| formula | space group | functional | remark | result |
|---|---|---|---|---|
| AgAuSiSSe2 | P21, No. 4 | HSE06 | doubtful: the cells may differ in a second way, such as a distortion that only some of them made, so their differences needn't come from the stated change | theoretical density 5.092 g/cc |
| LuMnOTe2 | C2/m, No. 12 | PBEsol | - | theoretical density 8.171 g/cc; mean nearest-neighbour distance 2.406 Å; length of lattice vector a 11.62 Å; b-axis lattice constant 3.788 Å; lattice angle β of the conventional cell 95.06 degrees; ⟨d⟩ from the Lu site to its 3 NNs 2.196 Å |
| LaFeIrSi2 | C2, No. 5 | r2SCAN | - | theoretical density 8.656 g/cc; mean nearest-neighbour distance 2.470 Å; length of lattice vector a 5.792 Å; b-axis lattice constant 17.40 Å; cell length c 5.831 Å; lattice angle β of the conventional cell 119.8 degrees |
| ScTiCoIn | P4mm | PBEsol | - | theoretical density 6.543 g/cc; mean nearest-neighbour distance 2.672 Å; length of lattice vector a 3.071 Å; cell length c 7.172 Å; ⟨d⟩ from the Sc site to its 13 NNs 2.989 Å |
| SnHg2Be3Se6 | C2, No. 5 | r2SCAN | - | theoretical density 5.269 g/cc; mean nearest-neighbour distance 2.280 Å; length of lattice vector a 6.007 Å; b-axis lattice constant 15.60 Å; cell length c 7.041 Å; lattice angle β of the conventional cell 102.8 degrees |
| BiO2 | Fm-3m | r2SCAN | - | theoretical density 9.843 g/cc; mean nearest-neighbour distance 2.363 Å; length of lattice vector a 5.458 Å; shortest interatomic distance involving Bi 2.363 Å |
| Ba2Cu2BiAs | Pmma | r2SCAN | - | theoretical density 6.761 g/cc; mean nearest-neighbour distance 2.836 Å |
| V2NbB4 | Immm, No. 71 | PBEsol | - | theoretical density 6.274 g/cc; mean nearest-neighbour distance 1.994 Å; length of lattice vector a 3.022 Å; b-axis lattice constant 3.126 Å; cell length c 13.34 Å; ⟨d⟩ from the V site to its 6 NNs 2.251 Å |